Computed values

CsF₄Fe (P4/nmm), Cs-site Ba (site 2 of 2), sublattice concentration 1/4
functional: GAM
remark: not the ground state
total spin moment per cell: 19 μ_B
maximum local spin moment: 4.101 μ_B

Ni2Si, (100) film, about 8 Å thick, with Pt for the outermost Ni
functional: SCAN+rVV10
WF: 5.23 eV